At the r2SCAN level, LiMnAs (space group P4/nmm) shows an energy separation to the next valence band of the same spin of 0.00 eV.
At the r²SCAN+rVV10 level, monoclinic PuIn2YSe4 (space group P2/m) shows an energy separation to the next valence band of the same spin of 0.17 eV.
At the r2SCAN level, tetragonal CuBO4H4Cl (space group P4/n) shows an energy separation to the next valence band of the same spin of 0.00 eV.
At the r²SCAN+U level, anapaite (Ca2Fe(PO4)2·4H2O) shows an energy separation to the next valence band of the same spin of 1.66 eV and an E_VBM − E_VBM(opposite spin) of 0.98 eV.
At the r2SCAN level, orthorhombic Cu2Ho2O5 (space group Pna2_1) shows an energy separation to the next valence band of the same spin of 0.00 eV.
According to r2SCAN, trigonal Os2CaBa3O9 (space group P-3m1) has an energy separation to the next valence band of the same spin of 0.06 eV.
According to r²SCAN+U, trigonal Mo2CrAgO8 (space group P-3m1) has an energy separation to the next valence band of the same spin of 0.01 eV.
At the r²SCAN+U+rVV10 level, triclinic Co2AgCsCl8 (space group P1) shows an energy separation to the next valence band of the same spin of 0.00 eV.
At the r2SCAN level, triclinic VRhMnSe4 (space group P1) shows an energy separation to the next valence band of the same spin of 0.02 eV.
According to r2SCAN, tetragonal HgAgF4 (space group I4/mcm) has an energy separation to the next valence band of the same spin of 0.00 eV.
At the r²SCAN+rVV10 level, Rb2USe2Br2 (space group I4/mmm) shows an energy separation to the next valence band of the same spin of 0.11 eV.
According to r²SCAN+U, trigonal MnBa3Ge2O8 (space group P-3m1) has an energy separation to the next valence band of the same spin of 0.10 eV.